tetragonal Ag2Pt9Cr (P4/mmm, tetragonal)
functional: HISS
net spin moment: 0.27 μB per atom

tetragonal Ir3Fe (I4/mmm, tetragonal)
functional: DFT-PBEsol
net spin moment: 0.64 μB per atom

trigonal Sn2InCo9 (P-3m1, trigonal)
functional: DFT-r2SCAN
net spin moment: 1.15 μB per atom

InMnVF6 (P-31c)
functional: MS-B86bl
net spin moment: 0.78 μB per atom

orthorhombic VLaSrO4 (Cmcm, orthorhombic)
functional: BLYP
net spin moment: 0.28 μB per atom

tetragonal Pt5Cr (P4/mmm, tetragonal), (001)-plane biaxial strain: -0.5%
functional: DFT (LDA)
net spin moment: 0.00 μB per atom

Mo4Rh8Co3Ni (Cm)
functional: DFT-HSE06
net spin moment: 0.42 μB per atom

orthorhombic CoIr5 (Amm2, orthorhombic), up-down-up-down spin configuration
functional: DFT-PBEsol
remark: doubtful
net spin moment: 0.00 μB per atom

tetragonal MnYbSb2 (P4/nmm, tetragonal), parallel spins
functional: BLYP
remark: 4f moments left out
net spin moment: 0.96 μB per atom

cubic V4Co3CaO12 (Im-3, cubic)
functional: DFT-r2SCAN
net spin moment: 0.65 μB per atom

rhombohedral Sn3Co8Cu4Si (R-3m, rhombohedral), 8 GPa
functional: DFT-r2SCAN
net spin moment: 0.43 μB per atom

RuCo6Ni (P4/mmm)
functional: HSE12s
remark: doubtful: the cell isn't fully relaxed
net spin moment: 1.95 μB per atom

tetragonal PtCo4 (I4/m, tetragonal), 120° magnetic spiral
functional: vdW-DF-cx
net spin moment: 0.00 μB per atom

orthorhombic GaInFe2Mn4 (Pmmm, orthorhombic), in the Mn4Fe2AlGa lattice
functional: DFT-r2SCAN
net spin moment: 1.77 μB per atom

UPdGa (P-62m)
functional: DFT-r2SCAN
net spin moment: 0.83 μB per atom

ThCr2Si2-type Co2SmP2, +1.6% [001] uniaxial strain
functional: BEEF-vdW
net spin moment: 1.43 μB per atom